(101) Rb2TeAt6 surface [I4/m], 20.2 Å thick film by PBEsol → valence band maximum below the vacuum level 5.32 eV
(100) Ruddlesden-Popper dibarium stannate surface [I4/mmm], 6.2 Å thick film by PBEsol → valence band maximum below the vacuum level 3.93 eV
ScI3 (scandium(III) iodide), Lu replacing Sc in a sheet, site fraction 1/8 by r2SCAN+D3(BJ)-ATM → valence band maximum below the vacuum level 6.56 eV
scandium selenide ScSe2, neutral Se-site vacancy (4-fold site) in a sheet, simulation box of 36 atoms by HISS → valence band maximum below the vacuum level 6.86 eV
rubidium thallium iodide RbTlI2 [R3m], (11-20) slab, 14.7 Å thick film by PBEsol → valence band maximum below the vacuum level 5.04 eV
PdSeO3 (palladium(II) selenite), nanosheet by AM05 → valence band maximum below the vacuum level 4.71 eV
GaTeSiAs [P3m1], nanosheet, N = 2 layers by GAM (remark: doubtful) → valence band maximum below the vacuum level 5.25 eV
(11-20) CsAcSSe surface [R3m], 6.7 Å thick film by TASK → valence band maximum below the vacuum level 3.77 eV